Calculations on a (1 1 0)-oriented surface of CsKSe [F-43m] (8.5 Å thick layer) with AM05 (remark: doubtful: it includes the strain energy of another functional's geometry) yield a surface energy σ of 0.16 J/m2.

Calculations on a (0 1 0)-oriented surface of VCoSi [Pnma] (7.0 Å thick layer) with r²SCAN yield a surface energy σ of 3.25 J/m2.